| Compound | Symmetry | Case | Functional | Remark | Result |
|---|---|---|---|---|---|
| fluorinated monoclinic HfO2(001), with 7.6 bridging F per nm² | - | Cl atom (bonded to Ti; Cl-Ti 2.17 Å) of intact adsorbed TiCl4, coverage 0.95 per nm² | r2SCAN on r2SCAN+rVV10 geometries | one of several forms of this termination; the surface is metastable, as it has a lower form | Bader charge of Cl (ground state) -0.45 e; Bader charge of Cl (with the core hole, counting its charge) 0.14 e; adsorbate's gain of Bader electrons with the core hole (which overstates the charge transfer) 0.21 |
| low-cristobalite SiO$_{2}$ (101) facet terminated by single silanols at 4.9/nm² | - | O atom (in a molecule with no bond to the surface; bonded to H and C; accepting 2 H bonds from O, donating an H bond to O) of intact adsorbed tBuOH, coverage 0.61 × 10¹⁴ cm⁻² | r2SCAN+rVV10 | - | bond length O-H 0.98 Å; bond length O-C 1.46 Å; shortest hydrogen-bond length from H to its acceptor (accepted from O) 1.74 Å; hydrogen-bond length from H to its acceptor (donated to O) 1.85 Å; height above the adsorbate-free surface's top heavy atom 1.0 Å |
| Si$_{3}$H$_{8}$* dissociation to SiH$_{3}$SiHSiH$_{3}$* and H* on the Ni/Si-terminated NiSi(111) surface at a preadsorbed CO coverage of 8.6 nm⁻² | - | periodic surface cell of 1.16 square nanometres | optB88-vdW//rev-vdW-DF2 | not checked against measurements; the surface itself rearranges; the layer rearranges into a higher form than its reference, and a lower one may exist | reaction energy (each species adsorbed separately) 0.29 eV |
| substitutional Hf on the Zr site in amorphous Ru$_{50}$Zr$_{50}$ | - | site average | RPBE on r2SCAN geometries | not checked against measurements; a learned potential made the glass; only 1 site gave a value; sites were chosen for an easy hop of the host's atom | binding energy to a neighbouring Zr vacancy (positive if they attract) -0.04 eV; barrier to hop into a neighbouring Zr vacancy 0.38 eV |
| In-Ga-O in the amorphous phase (In:Ga at. ratio 3:1) | - | O atom (bonded to 2 In and 1 Ga; to 3 In and 1 Ga without the defect; 1.69 Å from the defect) at an O vacancy (charge +2; the missing O was bonded to 2 In and 1 Ga; nearest metals Ga at 2.1 Å, In at 2.5 Å, In at 2.7 Å, In at 3.1 Å and In at 3.2 Å) | r2SCAN | not checked against measurements; a learned potential made the glass; without the cell's charged background, about 0.2 eV higher per unit of positive charge; with the core hole its sign may differ | initial-state O 1s binding-energy shift (relative to its element's mean in the defect-free film) 0.34 eV; initial-state O 1s binding-energy shift (relative to the same atom without the defect) 0.37 eV |
| one Mg atom on free-standing monolayer 1H-MoTe2 with O in place of one Te of the upper face | - | - | RPBE on r2SCAN+rVV10 geometries | not checked against measurements | barrier to pass through the sheet from where it lands (from above) 2.88 eV; barrier to pass through the sheet from where it lands (from below) 2.17 eV |
| amorphous In-Zn oxide (In:Zn = 1:2) | - | O atom (bonded to 2 In and 2 Zn; 3.29 Å from the defect) at interstitial H (charge +1; as a hydroxyl; nearest metals Zn at 2.4 Å, Zn at 2.5 Å, In at 2.7 Å, In at 2.7 Å and Zn at 3.0 Å) | HSE06 on r2SCAN geometries | such values missed their lab check; a learned potential made the glass | quadrupole coupling C_Q of ¹⁷O -1.82 MHz |
| hydroxylated α-Al2O3(0001), with 15.3 bridging OH per nm² | - | C atom (in a molecule with no bond to the surface; bonded to 3 H and C) of intact adsorbed EtCOOH, coverage 0.73 per nm² | r2SCAN+rVV10 | - | bond length C-H 1.09 Å; bond length C-C 1.52 Å; height above the adsorbate-free surface's top heavy atom 5.3 Å |
| bare Pt(111) | - | surface Pt atom (bonded to 9 Pt, and to Si of the adsorbate; 0.2 Å above the adsorbate-free surface's top heavy atom; one of 2 alike) beside the adsorbed product of the step SiMe3* → SiMe2* + Me* (earlier: SiMe3(NMe2) dissociates at its bond to NMe2), coverage 0.94 per nm² | r2SCAN ΔSCF on r2SCAN+rVV10 geometries | its lab check passed, but had no case like this; the program warned about the relaxation's electronic state; the product may have lower forms | core-level Pt 4f7/2 binding energy (from the Fermi level, calibrated to one measured line) 71.41 eV; core-level Pt 4f7/2 binding-energy shift (relative to the substrate's own line) 0.35 eV; initial-state part of the Pt 4f7/2 shift (relative to the substrate's own line) -0.10 eV; final-state (screening) part of the Pt 4f7/2 shift (relative to the substrate's own line) 0.45 eV |
| bare Ir(111) | - | Si atom (bonded to 4 Br, and to Ir of the surface) of intact adsorbed SiBr4, coverage 0.98 per nm² | r2SCAN ΔSCF on r2SCAN+rVV10 geometries | not checked against measurements; at best metastable, as a reacted form is lower | core-level Si 2p3/2 binding-energy shift (relative to Si bonded to 4 Br in gaseous SiBr4, after adding the adsorbate-free surface's work function) -2.97 eV; initial-state part of the Si 2p3/2 shift (relative to Si bonded to 4 Br in gaseous SiBr4, after adding the adsorbate-free surface's work function) -0.14 eV; final-state (screening) part of the Si 2p3/2 shift (relative to Si bonded to 4 Br in gaseous SiBr4, after adding the adsorbate-free surface's work function) -2.83 eV |
| Si$_{2}$N$_{2}$O | Cmc2$_{1}$ | nearest-neighbor $\mathrm{Al_{Si}}$–$\mathrm{N_{O}}$ pair, charge 0, spin 1, about C1 symmetry, nucleus: N with 2 Si at 1.69 Å and 1 Al at 1.79 Å, 2.89 Å from the atom with the most spin, mean of 2 alike | HSE06 | the sign means little, as η is near 1 | quadrupole coupling eQVzz/h of ¹⁴N -1.31 MHz; field-gradient asymmetry η 0.97 |
| amorphous In-Ga-Zn-O (In:Ga:Zn = 1:1:2) | - | O atom (neighbours Ga at 1.97 Å (which has 4 O), Ga at 1.98 Å (4 O), Zn at 1.99 Å (4 O), In at 2.31 Å (5 O); 1.99 Å from the defect) at an O vacancy (charge +2; the missing O was bonded to 1 Ga and 3 Zn; nearest metals Zn at 1.7 Å, Zn at 2.4 Å, Ga at 2.4 Å, Zn at 3.0 Å and Ga at 3.3 Å) | r2SCAN with a full core hole | such values missed their lab check; a learned potential made the glass; includes a lasting rearrangement of the glass | shift of the onset of the O K-edge absorption (relative to the same atom without the defect) 0.30 eV; shift of the centroid of the O K-edge absorption (relative to the same atom without the defect) 0.20 eV |
| decomposition of adsorbed SiH$_{2}$Cl$_{2}$ to adsorbed SiHCl$_{2}$ and adsorbed H on silicon-terminated NiSi$_{2}$(111) with 15.6 preadsorbed silicon atoms per square nanometer | - | periodic surface cell of 1.15 square nanometres | optB88-vdW//rev-vdW-DF2 | the same calculation in rev-vdW-DF2 missed its lab check on clean surfaces' barriers | activation barrier from the adsorbed reactant 0.78 eV; energy of the transition state relative to the gas-phase reactant 0.38 eV; energy of the transition state less that on the clean surface, both relative to the gas 0.28 eV |
| 4H-SiC | P63mc | Cl on C's site next to Sc on Si's site, 4H polytype, charge +1, spin 1/2, on the quasi-cubic site of C and the quasi-cubic site of Si, about Cs symmetry, nucleus: Sc with 4 C at 2.06 to 2.36 Å and 1 Cl at 2.49 Å, part of the defect, 4.11 Å from the atom with the most spin | r2SCAN on HSE06 geometries | transition-metal guests' couplings missed their lab check | isotropic ⁴⁵Sc hyperfine coupling a 0.64 MHz; axial ⁴⁵Sc hyperfine coupling b (A∥ = a + 2b) 0.49 MHz |
| Si-I | - | nearest-neighbor $\mathrm{S_{Si}}$–$\mathrm{H_{i}}$ pair, charge 0, spin 1/2, about C3v symmetry, nucleus: Si with 1 S at 2.33 Å and 3 Si at 2.34 to 2.35 Å, with the most spin, mean of 3 alike | DD-PBE0 on HSE06 geometries | the cell is far too small for this state; the isotropic part lacks core polarization | isotropic ²⁹Si hyperfine coupling a -28.9 MHz; axial ²⁹Si hyperfine coupling b (A∥ = a + 2b) -7.70 MHz |
| amorphous In-Ga-Zn-O (In:Ga:Zn = 2:1:3) | - | Zn atom (bonded to 4 O; 3.96 Å from the defect) at interstitial H (charge +1; as a hydroxyl; nearest metals In at 2.7 Å, In at 2.8 Å, Zn at 2.8 Å, Zn at 2.8 Å and Ga at 3.1 Å) | r2SCAN | such values missed their lab check; a learned potential made the glass; includes a lasting rearrangement of the glass | quadrupole coupling C_Q of ⁶⁷Zn 17.1 MHz; field-gradient asymmetry η 0.52 |
| hexagonal La2O3 | P-3m1 | Sn on La's site, charge 0, spin 1/2, about C3v symmetry, nucleus: La with 7 O at 2.40 to 2.74 Å, 5.63 Å from the atom with the most spin, mean of 3 alike | HSE06 | this charge is never the stable one; the isotropic part lacks core polarization | principal ¹³⁹La hyperfine value (smallest in size) 12.2 MHz; principal ¹³⁹La hyperfine value (middle in size) 12.4 MHz; principal ¹³⁹La hyperfine value (largest in size) 16.7 MHz |
| Ta$_{4}$N$_{5}$ | I4/m | F bound to the Ta vacancy, F coordination: 2 Ta + 3 N | RPBE on rescaled r2SCAN geometries | not checked against measurements | binding energy of interstitial F to the vacancy (positive if they attract, without zero-point energy) 1.10 eV; binding energy of interstitial F to the vacancy (positive if they attract, with zero-point energy from r2SCAN) 1.09 eV |
| isolated slab with 8 metal-atom layers built from bulk P42/nmc Hf$_{0.5}$Zr$_{0.5}$O$_{2}$ in the (112) orientation | - | orientation referred to a 3.6 Å × 3.6 Å × 5.2 Å cell, cation planes alternately Hf and Zr, 1 surface O replaced 1:1 with NH per 37 Å² on each face | r2SCAN+rVV10 | not checked against measurements; it may have no barrier to the lower form; only metastable | effective coordination number in cation layer 1 (counted from the surface, mean of both faces) 5.3; effective coordination number in cation layer 2 (counted from the surface, mean of both faces) 6.25; effective coordination number in cation layer 3 (counted from the surface, mean of both faces) 6.85; effective coordination number in cation layer 4 (counted from the surface, mean of both faces) 6.4 |
| clean Ge(001)-(2×1) surface | - | band of the Ge-Si stretch of SiH2 bonded to C and Ge (one mode per cell) at the reacting site after the step SiH3CH3(g) → SiH2CH3* + H* (at the two atoms of one dimer (bare Ge and bare Ge)), slab model with a cell area of 2.6 nm² | r2SCAN+rVV10 | not checked against measurements; the product may have lower forms | infrared intensity (per cell, field normal to the surface) 0.0 km/mol |
| ZnO (P63mc) with As on 1.39% of the Zn sites (5.9×10²⁰ cm⁻³) | - | periodic array of neutral dopants, at the undoped r2SCAN lattice, site symmetry m, no spin-orbit coupling | LAK on r2SCAN geometries | not checked against measurements; another form is close in energy, and other methods may prefer it | shift on doping of the lowest level into which the conduction band edge splits -1.163 eV; spectral weight of the lowest level into which the conduction band edge splits 11 %; shift on doping of the second-lowest level into which the conduction band edge splits 0.144 eV; spectral weight of the second-lowest level into which the conduction band edge splits 86 % |
| reaction of HF with MoO$_{2}$(OH)–OMoO$_{2}$OH (model compound for MoO$_{3}$) that cleaves the Mo–O linkage in aqueous solution | - | 1 further explicit water, 1 mol/L etchant, metal-first pathway (the new group binds the metal first) | ωB97M-V/C-PCM//B3LYP-D4 | this method missed its lab check; includes the metal's uptake of water; the metal may hold too few waters; forms with a further bridge, which can be much lower, were left out | Gibbs energy of the reactant complex relative to the separated reactants (25 °C) 33.8 kJ/mol; Gibbs energy of the first transition state relative to the separated reactants (Mo-F forms and H transfer, 25 °C) 27.5 kJ/mol; Gibbs energy of the intermediate relative to the separated reactants (with the bond whole and a new group other than water on the metal, 25 °C) -27.9 kJ/mol; Gibbs energy of the product complex relative to the separated reactants (25 °C) 26.3 kJ/mol |
| O-substituted TiN(100) (2.8 O per nm² on N sites), initially bare | - | recoil ejection of Ti from the surface, Ti kicked along the outward surface normal with 8.224 eV, bonded by 3 Ti-N and 2 Ti-O bonds, 0.22 Å beneath the topmost atom, 0.71 nm² supercell, T = 0 K, single trajectory | r2SCAN molecular dynamics | - | rise of the Ti (at 108.16 fs) 3.54 Å; rise of the Ti (at 136.23 fs) 4.03 Å; rise of the Ti (at 167.1 fs) 4.52 Å |
| gas-phase ligand exchange Rh(acac)(cod) + SiH3N(CH3)2 → Rh(N(CH3)2)(cod) + SiH3OC(CH3)(CHC(CH3)(O)) | - | acac: acetylacetonate, cod: 1,5-cyclooctadiene | ωB97X-D3(BJ) | - | Rh-O distance (reacting bond in the first reactant) 2.05 Å; Rh-O Mayer bond order (reacting bond in the first reactant) 0.70; Hirshfeld charge on the Rh in the first reactant 0.34 e; Si-N distance (reacting bond in the second reactant) 1.72 Å; Si-N Mayer bond order (reacting bond in the second reactant) 1.11; Hirshfeld charge on the Si in the second reactant 0.34 e |